Calculated properties

## BiSbTe4 (P-6m2)
DFT (LDA) results
average DOS within approximately ±0.2 eV of the Fermi level: 0.718 states/eV per atom

## Ag5NiSn2 (Pmm2), at 12 GPa
DFT (LDA) results
average DOS within approximately ±0.2 eV of the Fermi level: 0.315 states/eV per atom

## NiCu3 intermetallic (Cmmm), (100) in-plane biaxial strain of +2.4%, no out-of-plane cell relaxation
DFT (LDA) results
average DOS within approximately ±0.2 eV of the Fermi level: 0.513 states/eV per atom
mean Fermi speed: 4.916 10⁵ m/s

## bcc Sb
revPBE results
average DOS within approximately ±0.2 eV of the Fermi level: 0.637 states/eV per atom
mean Fermi speed: 13.89 10⁵ m/s